Simulation summary

diamond cubic elemental silicon (Fd-3m, No. 227), substitutional Zr atom (ZrSi) by HSE06 -> Zr–Si nearest-neighbour bond length for charge +1 2.57 Å, Zr dopant offset from the lattice site at q = +1 0.89 Å, Zr–Si nearest-neighbour bond length for charge 0 2.52 Å, Zr dopant offset from the lattice site at q = 0 0.94 Å